DFT results

Formula & Space group & Theory & V/N [Å³/atom] \\
\hline
In$_{3}$Ga$_{2}$AlP$_{6}$ & P3m1 & GGA-PBEsol & 23 \\